Computed values

hybrid DFT (HSE06) gives Nb on Hf's site in Mg2HfO4 (space group C2/m) a trap level Et − Ev (+/0) of 3.39 eV, a donor ionization energy (+/0) of 2.10 eV, an acceptor ionization energy (0/-) of 4.86 eV and a trap depth Ec − Et (0/-) of 0.63 eV.
r²SCAN with HSE06 band edges predicts that substitutional Cl on the C site in B4C (space group Cm, No. 8) (Wyckoff position 2a (0.57, 0, 0.92)) (remark: further charges may be stable) has a trap level Et − Ev (0/2-) of 3.15 eV and a trap depth Ec − Et (0/2-) of 0.65 eV.
hybrid DFT (HSE06) gives Al on Zn's site in Mg2HgZnSe4 (space group I-42m) a trap level Et − Ev (+/0) of 2.11 eV and a donor ionization energy (+/0) of 0.02 eV.
hybrid DFT (HSE06) gives Si vacancy in 4H-SiC (space group P63mc) (site 2a at 0 0 0) a trap level Et − Ev (2+/+) of 1.38 eV, a trap depth Ec − Et (2+/+) of 1.76 eV, a trap level Et − Ev (-/2-) of 2.39 eV, a trap depth Ec − Et (-/2-) of 0.75 eV, a trap level Et − Ev (2-/3-) of 2.75 eV and a trap depth Ec − Et (2-/3-) of 0.39 eV.
DD-RSH-CAM predicts that substitutional Si on the Al site in InAlN2 (space group Pmc21, No. 26) (remark: further charges may be stable) has a trap level Et − Ev (+/0) of 2.86 eV and a donor ionization energy (+/0) of 0.03 eV.
hybrid DFT (HSE06) predicts that a native Zn interstitial in BaZnF4 (space group Cmc21, No. 36) (remark: further charges may be stable) has a trap level Et − Ev (2+/0) of 5.20 eV and a trap depth Ec − Et (2+/0) of 1.94 eV.
r²SCAN+rVV10 with HSE06 band edges predicts that the H interstitial in Sc2GeSe4 (space group Fd-3m, No. 227) (remark: further charges may be stable) has a trap level Et − Ev (+/-) of 0.09 eV and a trap depth Ec − Et (+/-) of 1.16 eV.
r²SCAN+rVV10 with HSE06 band edges gives substitutional O on the I site in La2GeI2 (space group R-3m, No. 166) an acceptor ionization energy (0/-) of 0.05 eV and a trap depth Ec − Et (0/-) of 0.65 eV.